Crystal  Space group  Method  Energy of mixing ΔE_mix (reference states: YSc₄In₃N₈ and YSc₄Al₃N₈, both in space group Pm) [meV/atom]
YSc₄Al₂InN₈  Pm  DFT (PBE)  9.888